Computed values

- 3C-silicon carbide (F-43m, No. 216), W dopant on a Si site, 3C polytype, charge 0, spin 1, about Td symmetry, nucleus: C with 4 Si at 1.89 Å, 3.61 Å from the atom with the most spin, mean of 12 alike: HSE06 isotropic ¹³C hyperfine coupling constant -0.28 MHz, anisotropic ¹³C HFC A_aniso (A∥ = A_iso + 2A_aniso) 0.36 MHz, net spin within the atom's Voronoi cell 0.001 electrons
- C (Fd-3m), Fe on C's site, charge +1, spin 1/2, about D2d symmetry, nucleus: C with 4 C at 1.51 to 1.55 Å, 2.54 Å from the atom with the most spin, mean of 4 alike: PBEsol on HSE06 geometries (remark: not a gapped ground state in this method) isotropic ¹³C hyperfine coupling constant 9.17 MHz, anisotropic ¹³C HFC A_aniso (A∥ = A_iso + 2A_aniso) 1.62 MHz, net spin within the atom's Voronoi cell 0.009 electrons